Crystal & System & Method & Remark & ΔΦB for electrons (P away from electrode − P toward electrode) [eV] \\
\hline
ferroelectric o-phase (Pca21) Hf0.5Zr0.5O2 (001) layer between two grounded W (110) contacts & 8 cation planes thick, ordered alloy, bcc W strained to fit the film, abrupt single-domain model, polarization counted from cubic fluorite, with Nb in place of all the outermost cations and 1/2 O added for each outermost cation at its top interface, at the bottom electrode & LDA on r2SCAN+rVV10 geometries & the same calculation in r2SCAN+rVV10 missed its lab check; includes any change in the interface's bonding & -0.45 \\
wurtzite-phase Al0.67Sc0.33N (0001) layer between two grounded Co (0001) contacts & 8-cation-layer film, minority cations ordered in zigzag chains, hcp-Co electrodes strained to the film lattice, monodomain model with sharp interfaces & PBEsol with a finer k-mesh on r2SCAN+rVV10 geometries & the same calculation in r2SCAN+rVV10 missed its lab check; an electrode reconstructed; includes any change in the interface's bonding & -0.09 \\
a shorted capacitor of wurtzite Al0.75Y0.25N (0001) between N-ended HfN(111) electrodes & 8 cation planes thick, ordered alloy with zigzag chains of the rarer cation, rock-salt HfN strained to fit the film, abrupt single-domain model & PBEsol with a finer k-mesh on r2SCAN+rVV10 geometries & the same calculation in r2SCAN+rVV10 missed its lab check; an electrode reconstructed; includes any change in the interface's bonding & 0.73 \\
ferroelectric o-phase (Pca21) ZrO2 (001) layer between two grounded Pd (111) contacts & monodomain ferroelectric 8 cation layers thick, fcc Pd strained to be commensurate with it, sharp interfaces, zero of polarization at cubic fluorite & RPBE on r2SCAN+rVV10 geometries & the same calculation in r2SCAN+rVV10 missed its lab check; the electrode is strained by up to 5.9%; includes any change in the interface's bonding & -0.64 \\
short-circuited TiN(111)/Hf0.5Zr0.5O2(001)/TiN(111) capacitor with a polar Pca2_1 film and N-terminated electrodes & 8 cation planes thick, ordered alloy, rock-salt TiN strained to fit the film, abrupt single-domain model, polarization counted from cubic fluorite, with 1 O added for each outermost cation at its top interface, at the top electrode & spin-polarized r2SCAN+rVV10 on geometries relaxed without spin & the same calculation in r2SCAN+rVV10 missed its lab check; an electrode reconstructed; sensitive to spin; includes any change in the interface's bonding & 1.43 \\
short-circuited Pt(111)/Hf0.5Zr0.5O2(111)/Pt(111) capacitor with the film in the ferroelectric Pca2_1 phase & 6 cation planes thick, ordered alloy, fcc Pt strained to fit the film, abrupt single-domain model, polarization counted from cubic fluorite, with 1/2 O added for each outermost cation at its top interface, at the top electrode & TASK on r2SCAN+rVV10 geometries & the same calculation in r2SCAN+rVV10 missed its lab check; an electrode reconstructed; includes any change in the interface's bonding & -0.44 \\
a shorted capacitor of wurtzite GaN (0001) between V-ended VN(111) electrodes & 8 cation planes thick, rock-salt VN strained to fit the film, single domain & PBEsol on r2SCAN+rVV10 geometries & the same calculation in r2SCAN+rVV10 missed its lab check; an interface reacted; carriers spilled into the film in r2SCAN+rVV10, so barriers and fields reflect a pinned band edge, not the interface; includes any change in the interface's bonding & -1.99 \\
wurtzite AlN(0001) capacitor with short-circuited Pt(111) electrodes & 8 cation planes thick, fcc Pt strained to fit the film, abrupt single-domain model, with 2/3 N added for each outermost cation at its top interface, at the bottom electrode & PBEsol on r2SCAN+rVV10 geometries & the same calculation in r2SCAN+rVV10 missed its lab check; an electrode reconstructed; includes any change in the interface's bonding & 0.02 \\
metal-ferroelectric-metal stack of (001)-oriented Pca2_1 Hf0.5Zr0.5O2 and Si-terminated CoSi2(001) at zero bias & 8 cation planes thick, ordered alloy, fluorite-type CoSi2 strained to fit the film, abrupt single-domain model, polarization counted from cubic fluorite, with 1 O added for each outermost cation at its top interface, at the bottom electrode & PBEsol on r2SCAN+rVV10 geometries & the same calculation in r2SCAN+rVV10 missed its lab check; the electrode is strained by up to 5.1%; an electrode reconstructed; includes any change in the interface's bonding & -0.03 \\
short-circuited RuO2(100)/Hf0.5Zr0.5O2(001)/RuO2(100) capacitor with a polar Pca2_1 film and O-terminated electrodes & 8 cation planes thick, ordered alloy, rutile RuO2 strained to fit the film, abrupt single-domain model, polarization counted from cubic fluorite, with 1 O removed for each outermost cation at its top interface, at the top electrode & RPBE on r2SCAN+rVV10 geometries & the same calculation in r2SCAN+rVV10 missed its lab check; an electrode reconstructed; sensitive to spin; includes any change in the interface's bonding & -0.17 \\
a shorted capacitor of tetragonal (P4mm) PbZr0.5Ti0.5O3 (001) between Pd(001) electrodes & 16 cation planes thick, ending in (Zr,Ti)O2 below and PbO above, ordered alloy, fcc Pd strained to fit the film, single domain, at the bottom electrode & TASK on r2SCAN+rVV10 geometries & the same calculation in r2SCAN+rVV10 missed its lab check; sensitive to the k-mesh; sensitive to spin; an interface reacted; includes any change in the interface's bonding & 1.47 \\
shorted capacitor of polar (Pca21) Hf0.5Zr0.5O2 (001) on Ti-ended TiN(111) and under W(110) & 8 cation planes thick, ordered alloy, rock-salt TiN and bcc W strained to fit the film, abrupt single-domain model, polarization counted from cubic fluorite, at the top electrode & LDA on r2SCAN+rVV10 geometries & the same calculation in r2SCAN+rVV10 missed its lab check; includes any change in the interface's bonding & -0.56 \\
a shorted capacitor of tetragonal (P4mm) PbZr0.5Ti0.5O3 (001) between Ni-ended NiAl(001) electrodes & 16 cation planes thick, ending in (Zr,Ti)O2 below and PbO above, ordered alloy, CsCl-type NiAl strained to fit the film, abrupt single-domain model, at the top electrode & PBEsol with a finer k-mesh on r2SCAN+rVV10 geometries & the same calculation in r2SCAN+rVV10 missed its lab check; carriers spilled into the film in r2SCAN+rVV10, so barriers and fields reflect a pinned band edge, not the interface; includes any change in the interface's bonding & 0.88 \\
a shorted capacitor of wurtzite Al0.67Sc0.33N (0001) between Mo(110) electrodes & 8 cation planes thick, ordered alloy with zigzag chains of the rarer cation, at +2% biaxial strain, bcc Mo strained to fit the film, abrupt single-domain model & LDA on r2SCAN+rVV10 geometries & the same calculation in r2SCAN+rVV10 missed its lab check; the electrode is strained by up to 5.7%; includes any change in the interface's bonding & -0.20 \\
shorted capacitor of polar (Pca21) Hf0.5Zr0.5O2 (001) on Ti-ended TiN(111) and under RuAl(110) & 8 cation planes thick, ordered alloy, rock-salt TiN and CsCl-type RuAl strained to fit the film, abrupt single-domain model, polarization counted from cubic fluorite, at the top electrode & TASK on r2SCAN+rVV10 geometries & the same calculation in r2SCAN+rVV10 missed its lab check; includes any change in the interface's bonding & -0.37 \\
ferroelectric o-phase (Pca21) ZrO2 (001) layer between two grounded Mo (110) contacts & 8 cation planes thick, bcc Mo strained to fit the film, abrupt single-domain model, polarization counted from cubic fluorite, with 1/2 N added for each outermost cation at its top interface, at the bottom electrode & RPBE on r2SCAN+rVV10 geometries & the same calculation in r2SCAN+rVV10 missed its lab check; includes any change in the interface's bonding & -0.08 \\
ferroelectric o-phase (Pca21) Hf0.5Zr0.5O2 (001) layer between two grounded Mo (110) contacts & 8 cation planes thick, ordered alloy, bcc Mo strained to fit the film, abrupt single-domain model, polarization counted from cubic fluorite, with 1 O added for each outermost cation at its top interface, at the top electrode & TASK on r2SCAN+rVV10 geometries & the same calculation in r2SCAN+rVV10 missed its lab check; includes any change in the interface's bonding & 0.42 \\
shorted MFM stack of NbN(110)/o-Hf0.5Zr0.5O2(001) (Pca21)/NbN(110) & thickness: 8 cation planes, alloy: ordered, electrodes: NbN (B1) strained to the film, model: abrupt single-domain, P reference: cubic fluorite & TASK on r2SCAN+rVV10 geometries & the same calculation in r2SCAN+rVV10 missed its lab check; includes any change in the interface's bonding & 1.67 \\
ferroelectric o-phase (Pca21) HfO2 (001) layer between two grounded Mo (110) contacts & monodomain film of 8 cation layers, body-centered cubic molybdenum strained to match it, abrupt interfaces, cubic fluorite as the nonpolar reference & PBEsol on r2SCAN+rVV10 geometries & the same calculation in r2SCAN+rVV10 missed its lab check; includes any change in the interface's bonding & -0.42 \\
a shorted capacitor of wurtzite Al0.67Sc0.33N (0001) between Ti-ended TiN(111) electrodes & 8 cation planes thick, ordered alloy with zigzag chains of the rarer cation, rock-salt TiN strained to fit the film, single domain, with Ga in place of all the outermost cations at its top interface, at the bottom electrode & RPBE on r2SCAN+rVV10 geometries & the same calculation in r2SCAN+rVV10 missed its lab check; the electrode is strained by up to 5.6%; an interface reacted; carriers spilled into the film in r2SCAN+rVV10, so barriers and fields reflect a pinned band edge, not the interface; includes any change in the interface's bonding & -1.31 \\
shorted MFM stack of RuAl(110)/o-Hf0.5Zr0.5O2(001) (Pca21)/RuAl(110) & 8 cation planes thick, ordered alloy, CsCl-type RuAl strained to fit the film, abrupt single-domain model, polarization counted from cubic fluorite, with 1/2 O added and 1/2 H added for each outermost cation at its top interface, at the bottom electrode & LDA on r2SCAN+rVV10 geometries & the same calculation in r2SCAN+rVV10 missed its lab check; includes any change in the interface's bonding & -0.09 \\
wurtzite-phase Ga0.67Sc0.33N(0001) film with top and bottom CoAl(110) electrodes shorted together & 8 cation layers, cation-ordered alloy with the minority species in zigzag chains, CsCl-structured CoAl strained into lattice match with the film, sharp-interface monodomain model & PBEsol on r2SCAN+rVV10 geometries & the same calculation in r2SCAN+rVV10 missed its lab check; the electrode is strained by up to 6.6%; includes any change in the interface's bonding & -0.69 \\
shorted capacitor of polar (Pca21) Hf0.5Zr0.5O2 (001) on Ti-ended TiN(111) and under Mo(110) & 8 cation planes thick, ordered alloy, rock-salt TiN and bcc Mo strained to fit the film, abrupt single-domain model, polarization counted from cubic fluorite, at the top electrode & LDA on r2SCAN+rVV10 geometries & the same calculation in r2SCAN+rVV10 missed its lab check; includes any change in the interface's bonding & -0.14 \\
a shorted capacitor of polar (Pca21) ZrO2 (001) between V-ended VN(111) electrodes & 8 cation planes thick, rock-salt VN strained to fit the film, abrupt single-domain model, polarization counted from cubic fluorite & spin-polarized r2SCAN+rVV10 on geometries relaxed without spin & the same calculation in r2SCAN+rVV10 missed its lab check; the electrode is strained by up to 5.0%; includes any change in the interface's bonding & -0.40 \\
ferroelectric o-phase (Pca21) HfO2 (111) layer between two grounded Ru (0001) contacts & 6 cation planes thick, hcp Ru strained to fit the film, abrupt single-domain model, polarization counted from cubic fluorite, with 1/2 H added for each outermost cation at its top interface, at the top electrode & PBEsol with a finer k-mesh on r2SCAN+rVV10 geometries & the same calculation in r2SCAN+rVV10 missed its lab check; includes any change in the interface's bonding & 0.02 \\
metal-ferroelectric-metal stack of (001)-oriented Pca2_1 ZrO2 and Si-terminated CoSi2(001) at zero bias & single-domain film of 8 cation layers, abrupt interfaces, fluorite CoSi2 coherently strained to the film, cubic fluorite as the polarization reference & LDA on r2SCAN+rVV10 geometries & the same calculation in r2SCAN+rVV10 missed its lab check; includes any change in the interface's bonding & -0.08 \\
zero-bias (short-circuit) FE-ZrO2(001) (Pca2_1) capacitor with two SrO-terminated SrVO3(001) contacts & t = 8 cation planes, cubic perovskite SrVO3 electrode adopting the film lattice, abrupt interfaces, monodomain, P counted from cubic fluorite & PBEsol on r2SCAN+rVV10 geometries & the same calculation in r2SCAN+rVV10 missed its lab check; the electrode is strained by up to 6.3%; sensitive to spin; includes any change in the interface's bonding & -0.57 \\
wurtzite-phase ZnO(0001) film with top and bottom IrAl(110) electrodes shorted together & single-domain film of 8 cation layers, abrupt interfaces, CsCl-type IrAl coherently strained to the film & PBEsol on r2SCAN+rVV10 geometries & the same calculation in r2SCAN+rVV10 missed its lab check; the electrode is strained by up to 6.5%; an electrode reconstructed; a band edge is near the Fermi level in r2SCAN+rVV10, so carriers may spill into the film; includes any change in the interface's bonding & -0.30 \\
wurtzite AlN(0001) film sandwiched between Ti-terminated TiN(111) electrodes under short-circuit conditions & 8 cation planes thick, rock-salt TiN strained to fit the film, abrupt single-domain model, with 1/3 N added for each outermost cation at its top interface, at the bottom electrode & RPBE on r2SCAN+rVV10 geometries & the same calculation in r2SCAN+rVV10 missed its lab check; includes any change in the interface's bonding & -0.33 \\
wurtzite Al0.86Sc0.14N(0001) capacitor with short-circuited Ta(111) electrodes & bcc tantalum constrained to the film's in-plane cell, ordered alloy 8 cationic layers thick with minority cations along zigzag chains, one domain, sharp interfaces & TASK on r2SCAN+rVV10 geometries & the same calculation in r2SCAN+rVV10 missed its lab check; an electrode reconstructed; includes any change in the interface's bonding & 0.02 \\
ferroelectric o-phase (Pca21) Hf0.5Zr0.5O2 (111) layer between two grounded Ru (0001) contacts & 6 cation planes thick, ordered alloy, hcp Ru strained to fit the film, abrupt single-domain model, polarization counted from cubic fluorite, with Nb in place of the metal of the electrode's first plane at its top interface, at the bottom electrode & PBEsol with a finer k-mesh on r2SCAN+rVV10 geometries & the same calculation in r2SCAN+rVV10 missed its lab check; includes any change in the interface's bonding & -0.22 \\
a shorted capacitor of polar (Pca21) ZrO2 (001) between Ti-ended TiN(111) electrodes & 8 cation planes thick, rock-salt TiN strained to fit the film, abrupt single-domain model, polarization counted from cubic fluorite, with 1 O added for each outermost cation at its top interface, at the bottom electrode & spin-polarized r2SCAN+rVV10 on geometries relaxed without spin & the same calculation in r2SCAN+rVV10 missed its lab check; includes any change in the interface's bonding & 0.41 \\